Computed values

According to r2SCAN+rVV10, monoclinic CrTe3 (P2_1/c) has a stiffness coefficient c11 of 36.1 GPa, a stiffness coefficient c12 of 14.0 GPa, a stiffness coefficient c13 of 21.6 GPa, a stiffness coefficient c22 of 63.7 GPa, a stiffness coefficient c23 of 20.3 GPa and a stiffness coefficient c33 of 69.9 GPa.
According to HSE06, tetragonal BiLa2Ni4Sb3 (P-4m2) has a computed Eg of 0.00 eV.
At the r²SCAN level, trigonal MgPd3Y2 (P-3m1) shows an unscreened free-electron (Drude) plasma energy of 4.64 eV, a first (lowest) plasmon energy of 11.36 eV, a LSPR quality factor −ε′/ε″ (λ = 633 nm) of 1.7, a solar absorptivity of the opaque material of 31 %, a daylight transmission at 10 nm thickness of 56 % and a spectral extent of optical hyperbolicity of 0.00 eV.
At the r2SCAN+rVV10 level, monoclinic C12H14N2NiO4 (C2/c) shows a ratio of bulk modulus to shear modulus of 3.87, a longitudinal sound velocity of 5.50 km s⁻¹, a shear wave velocity of 2.41 km s⁻¹, an average sound velocity of 2.72 km s⁻¹, a TD of 385 K and a minimum phonon thermal conductivity of 1.3 W/m·K.
At the r²SCAN level, rhombohedral AlRhY4Zn2 (R-3m) shows a spectral reflectance R(λ) at 450 nm of 48 %, a spectral reflectance R(λ) at 550 nm of 45 %, a spectral reflectance R(λ) at 633 nm of 50 % and a spectral reflectance R(λ) at 650 nm of 50 %.
At the r2SCAN+rVV10 shifted to the HSE06 gap level, tetragonal Cl8CsIn2Rb (I-4) shows a lowest photon energy with direct absorption coefficient α_dir ≥ 1 μm⁻¹ of 5.22 eV, a computed absorption edge offset above Eg of 0.03 eV, a lowest photon energy with direct absorption coefficient α_dir ≥ 10 μm⁻¹ of 5.68 eV, an α_direct at λ = 589 nm of 0.00 per μm and a theoretical maximum power conversion efficiency of a 0.5 μm thick solar cell from direct absorption of 0.0 %.
At the r²SCAN level, tetragonal AlHfY (P4/nmm) shows a DOS at the Fermi level (SOC included) of 0.85 per eV per atom and a spin-orbit-corrected cohesive energy E_coh of 4.83 eV/atom.
At the r2SCAN+rVV10 level, monoclinic Ba2CrSe6Ta (C2/m) shows an energy above hull (E_hull) of 34 meV atom⁻¹, a cohesive energy Ec of 4.74 eV/atom, a ρ of 6.28 g cm⁻³ and a DFT+SOC formation energy of -1.462 eV/atom.
According to r2SCAN+rVV10 shifted to the HSE06 gap, orthorhombic BiFRb4 (Cmcm) has a long-wavelength refractive index of 2.57, an optical dielectric constant of 6.59, a refractive index at 589 nm of 2.57, a long-wavelength refractive-index anisotropy of 0.056, a refractive-index anisotropy at 589 nm of 0.340 and a lowest photon energy with direct absorption coefficient α_dir ≥ 1 μm⁻¹ of 0.85 eV.
According to GW (G0W0 from r2SCAN), tetragonal LiO3RbZn2 (P4_2/mnm) has a computed min. direct gap of 4.38 eV, a VBM quasiparticle weight Z of 0.77, a spectral weight of the quasiparticle peak at the CBM of 0.83, a computed SOC-corrected band gap of 4.37 eV and a computed spin-orbit-corrected direct band-gap energy of 4.37 eV.
According to r²SCAN, tetragonal LaNi2Ti2 (I4/mmm) has an ωp of 4.21 eV, a root mean square (RMS) electron velocity on the Fermi surface of 4.01 ×10⁵ m/s, a bulk resistivity × electron mean free path of 11.4 ×10⁻¹⁶ Ω m², a lowest plasma frequency ωp of 3.89 eV, a plasma frequency along the direction where it is highest of 4.36 eV and a resistivity scaling figure of merit ρλ for the best axis of 10.7 ×10⁻¹⁶ Ω m².
According to r²SCAN, walstromite (BaCa2O9Si3) has an average net Bader charge per Ba atom of 1.65 e, an average net Bader charge per Ca atom of 1.65 e, an average net Bader charge per Si atom of 3.30 e and an average net Bader charge per O atom of -1.65 e.